Computed values

| Crystal | Symmetry | System | Method | Remark | Result | expt. |
|---|---|---|---|---|---|---|
| NbOIBr | P1 | - | HSE06+D3(BJ) | - | E_form -1.68 eV/atom | - |
| YPd | Cmcm | - | r²SCAN | - | frequency of the lowest Γ-point optical mode (negative values denote imaginary frequencies) 92.40 1/cm | - |
| Mg2AgAl | P63/mmc | - | optB88-vdW | - | near-Fermi-level density of states (DOS, window half-width ≈ 0.2 eV) 0.273 states/eV per atom | - |
| ordered AlP0.5Sb0.5 | R3m | P = 1 GPa | r²SCAN | - | theoretical energy gap 0.62 eV | - |
| Ba2Al3GaTe8 | P-42m | - | N12 | - | directionally averaged hole effective mass (harmonic mean) 0.325 m₀; highest zone-center phonon frequency of the computed cell 349.5 1/cm; alloy formation enthalpy from the P4/nbm parent compounds BaAl2Te4 and BaGa2Te4 1.884 meV atom⁻¹ | - |
| Rh2PdAuNi4Ge4 | I4mm | - | MACE-MPA-0 (machine-learned potential) | - | Voigt–Reuss–Hill shear modulus 33.69 GPa; polycrystalline Young's modulus (Hill) 94.54 GPa; highest zone-center phonon frequency of the computed cell 288.4 1/cm; alloy formation enthalpy from the P4mm parent compounds RhPdNi2Ge2 and RhAuNi2Ge2 -1.310 meV atom⁻¹; Hill-averaged Poisson ratio 0.403; polycrystalline longitudinal elastic wave velocity v_l 4.479 km s⁻¹ | - |
| ZnInF6 | R-3 | - | r²SCAN | - | mean atomic volume 13.4 Å³/atom | - |
| cadmium aluminum oxide | P-42m | fixed CdGa2O4 cell | GGA-PBEsol | - | theoretical energy gap 1.99 eV | - |
| TaV2 Laves phase | Fd-3m | -1.6% biaxial strain parallel to (111) | r²SCAN | - | frequency of the lowest Γ-point optical mode (negative values denote imaginary frequencies) 158.2 1/cm | - |
| In2Ga2Sb3As | P3m1 | -1.5% biaxial strain parallel to (0001) | PET-MAD-S 1.6 (machine-learned potential) | - | strain energy 4.188 meV atom⁻¹; half-trace of the in-plane stress tensor (compression negative) -1.494 GPa | - |
| Rb4Li2BiSb | Amm2 | under uniaxial strain of -1.5% in the [001] direction | GGA-PBEsol | - | theoretical smallest direct gap 0.738 eV | - |
| TaNi | P4/nmm | - | LDA | - | near-Fermi-level density of states (DOS, window half-width ≈ 0.2 eV) 0.567 states/eV per atom; average band velocity magnitude at E_F 4.388 10⁵ m/s | - |
| SrCa3Cu | Pm-3m | - | GGA-PBEsol | - | directionally averaged bare plasma frequency 2.993 eV; orientationally averaged ρλ figure of merit 26.06 10⁻¹⁶ Ω m² | - |
| Sn2CGe | R3m | - | r²SCAN | - | E_form 0.63 eV/atom | - |
| Mg2ZnO3 | Immm | - | GGA-PBEsol | - | mean atomic volume 9.5 Å³/atom | - |
| CaMgS2 | R-3m | - | LDA | - | E_form -1.95 eV/atom | - |
| YScGa2N4 | C2/m | fixed YScIn2N4 cell | r²SCAN | - | frequency of the lowest Γ-point optical mode (negative values denote imaginary frequencies) -94.65 1/cm; ⟨ε_∞⟩ 8.884; polarization-averaged long-wavelength refractive index 2.981 | - |
| SrCu2O2 | I41/amd | under uniaxial strain of +0.8% in the [110] direction | LDA | - | mean atomic volume 13.7 Å³/atom | - |
| Cs2KSc3Te6 | C2/m | - | HISS | - | theoretical smallest direct gap 2.571 eV | - |
| BaPt3 | R-3m | under uniaxial strain of -3% in the [11-20] direction | GGA-PBEsol | - | near-Fermi-level density of states (DOS, window half-width ≈ 0.2 eV) 0.558 states/eV per atom; average band velocity magnitude at E_F 5.370 10⁵ m/s; strain energy 16.07 meV atom⁻¹; stress along the uniaxial loading direction (positive for tension) -7.244 GPa | - |
| Nb3Mo4Cu | I4/mmm | - | GGA-PBEsol | - | near-Fermi-level density of states (DOS, window half-width ≈ 0.2 eV) 0.904 states/eV per atom; Voigt–Reuss–Hill shear modulus 62.57 GPa; polycrystalline Young's modulus (Hill) 171.5 GPa; elastic stiffness c11 317.7 GPa; elastic stiffness c12 171.2 GPa; elastic stiffness c13 174.9 GPa | - |
| BClBrI | P21/m | - | PET-MAD-S 1.6+D3(BJ) (machine-learned potential) | - | mean atomic volume 31.8 Å³/atom | - |
| Cu2ZnSnSe3S | Cm | fixed Cu2CdSnSe3S cell | HSE03 | - | theoretical smallest direct gap 0.501 eV | Cu2ZnSn(S0.25Se0.75)4 (alloy, kesterite, I-4): optical gap 1.1 eV (film, solar cell absorber, S/(S+Se) ratio by EDS, external quantum efficiency) |
| ordered TaGe0.5Si1.5 | P4mm | - | r²SCAN | - | theoretical density 9.636 g/cm3; avg. NN distance r_NN 2.691 Å; lattice parameter a 3.296 Å; length of lattice vector c 8.230 Å; mean distance between the tantalum site and the 12 closest atoms 2.810 Å | - |
| Ga3AlN2P2 | Cm | - | GGA-PBEsol | - | mean atomic volume 15.2 Å³/atom | - |
| CaNbB4 | P6/mmm | - | r²SCAN | - | mean atomic volume 10.4 Å³/atom | - |
| InGa3Al2N6 | Pmm2 | - | PET-OMAD-S+D3(BJ) (machine-learned potential) | - | K_0 182 GPa | - |
| PdTe2 | P-3m1 | -1.5% uniaxial strain along [0001] | AM05 | doubtful: the differences between the cells may be largely numerical noise or rounding | frequency of the lowest Γ-point optical mode (negative values denote imaginary frequencies) 66.66 1/cm | - |
| GeSiC | Imm2 | - | GGA-PBEsol | without LO-TO splitting | highest optical phonon frequency at Γ 670 1/cm | - |
| VCr2 | Fd-3m | - | GGA-PBEsol | without LO-TO splitting | highest optical phonon frequency at Γ 475 1/cm | - |
| Ti2Te | P63/mmc | - | optB86b-vdW | - | near-Fermi-level density of states (DOS, window half-width ≈ 0.2 eV) 0.744 states/eV per atom | - |
| Cd2GeSiN4 | I-4 | - | LDA | - | E_form -0.59 eV/atom | - |